When Cs4Au2SbP in Amm2 is calculated with PET-OMat-S (machine-learned potential), the frequency of the lowest Γ-point optical mode (negative values denote imaginary frequencies) is 18.58 1/cm.
We ran rVV10 on C16H11IO in P1 and found that its average volume per atom is 10.8 Å3/atom.
We ran r2SCAN+D3(BJ) on Li2HPS4 in P1 (-3% uniaxial strain along [100]) and found that its calculated direct gap E_g,dir is 2.984 eV.
We ran DFT-HSE06 on Ni2CuIn in Fm-3m (remark: doubtful: the cell is unstable against strain in DFT) and found that its elastic stiffness coefficient c11 is 129.7 GPa, its elastic stiffness coefficient c12 is 156.1 GPa and its elastic stiffness coefficient c44 is 90.21 GPa.
When Pb4S3Te in C2/m is calculated with DFT-PBEsol, the formation energy is -0.48 eV atom⁻¹.
We ran DFT-HSE06 on ScNiGa5 in P4/mmm and found that its average volume per atom is 16.1 Å3/atom.
We ran rMS-RPBEl on FePt2Ni in P4/mmm (+1.5% biaxial strain in the (001) plane) and found that its electronic DOS in a window of about ±0.2 eV centered on the Fermi energy is 0.676 states/eV per atom, its Fermi velocity averaged over the Fermi surface is 4.022 10⁵ m/s, its spin polarisation near the Fermi level is -56.06 %, its maximum local spin moment is 3.356 μ_B, its total energy per atom referenced to zero strain is 5.584 meV atom⁻¹ and its average in-plane stress (tensile positive) is 4.441 GPa.
When C30H20OTe in P-1 is calculated with TM, the orientationally averaged effective hole mass (harmonic average) is 3.194 mₑ.
We ran DFT-PBEsol on inverse Heusler Fe2CoGe (remark: without LO-TO splitting) and found that its highest phonon wavenumber at q = 0 (without LO–TO splitting) is 265 1/cm.
When silver aluminum selenide in Pna2_1 (on the lattice of AgAlS2) is calculated with DFT-r2SCAN (remark: doubtful: a control may not isolate what it is meant to, or may not be quite as described), the m_e* is 0.23 mₑ.
We ran HISS on divanadium nitride in I4_1/amd and found that its electronic DOS in a window of about ±0.2 eV centered on the Fermi energy is 0.615 states/eV per atom.
When xenon dibromide in I4/mmm is calculated with SevenNet-0+D3(BJ) (machine-learned potential) (remark: doubtful: it relaxed to a cell whose proportions differ from the given one's by over 8%), the elastic stiffness coefficient c11 is 17.66 GPa, the elastic stiffness coefficient c12 is 19.49 GPa, the elastic stiffness coefficient c13 is 5.92 GPa, the elastic stiffness coefficient c33 is 51.59 GPa and the elastic stiffness coefficient c44 is -0.73 GPa.